First-principles data

Within r²SCAN, the (100) surface of Y2Ge5 (Pmmn) (9.7 Å film) is found to have an average nearest-neighbor distance of 2.635 Å, a slab thickness d between the centres of the outermost atoms of 8.115 Å and a closest atom–atom distance of 2.458 Å.
An isolated sheet of PbAt₂ (R-3m) (3 layers) was studied in r2SCAN+rVV10, where its average nearest-neighbor distance equals 3.317 Å, its thickness excluding van der Waals radii equals 18.55 Å and its mean interlayer d-spacing equals 7.300 Å.
Within GGA-PBEsol, the (001) surface plane of Zn₄Ga₅Al₂ (C2/m) (12.1 Å film) is found to have an average nearest-neighbor distance of 2.678 Å, a slab thickness d between the centres of the outermost atoms of 11.82 Å and a closest atom–atom distance of 2.576 Å.
Within r²SCAN, the (001) surface plane of ScZrGe (P4/nmm) (22.5 Å film) is found to have an average nearest-neighbor distance of 2.856 Å, a slab thickness d between the centres of the outermost atoms of 20.17 Å and a closest atom–atom distance of 2.807 Å.
The (110) surface of Fe4CoGa (P4/mmm) (8.1 Å film) was studied in r²SCAN, where its average nearest-neighbor distance equals 2.416 Å, its slab thickness d between the centres of the outermost atoms equals 7.166 Å and its closest atom–atom distance equals 2.362 Å.
Within r²SCAN, the (100) surface plane of Ti₂Ru (I4/mmm) (4.6 Å film) is found to have an average nearest-neighbor distance of 2.563 Å, a slab thickness d between the centres of the outermost atoms of 2.842 Å and a closest atom–atom distance of 2.526 Å.
The (10-11) surface plane of HfCo₆Si₆ (P6/mmm) (11.0 Å film) was studied in r²SCAN, where its average nearest-neighbor distance equals 2.322 Å, its slab thickness d between the centres of the outermost atoms equals 9.860 Å and its closest atom–atom distance equals 2.238 Å.
The (001) surface plane of HfVO₄ (P2₁/c) (14.6 Å film) was studied in r²SCAN, where its average nearest-neighbor distance equals 1.895 Å, its slab thickness d between the centres of the outermost atoms equals 14.42 Å and its closest atom–atom distance equals 1.693 Å.
The (11-20) surface plane of Y₂PTe (P6₃/mmc) (4.1 Å film) was studied in r²SCAN, where its average nearest-neighbor distance equals 2.756 Å, its slab thickness d between the centres of the outermost atoms equals 3.096 Å and its closest atom–atom distance equals 2.661 Å.
Within r²SCAN, the (010) surface plane of NiAgIn₂ (Imm2) (8.6 Å film) is found to have an average nearest-neighbor distance of 2.632 Å, a slab thickness d between the centres of the outermost atoms of 8.159 Å and a closest atom–atom distance of 2.549 Å.
Within GGA-PBEsol, a (100) film of LuAu3 (about 7 Å thick, with Ag for the outermost Au) is found to have an average nearest-neighbor distance of 2.862 Å, a thickness excluding van der Waals radii of 5.016 Å and a substituent–host NN distance in the slab of 2.962 Å.
The (100) surface plane of Pb₃Sn₂S₃Se₂ (I4mm) (8.4 Å film) was studied in HSE, where its average nearest-neighbor distance equals 2.717 Å, its slab thickness d between the centres of the outermost atoms equals 7.667 Å and its closest atom–atom distance equals 2.598 Å.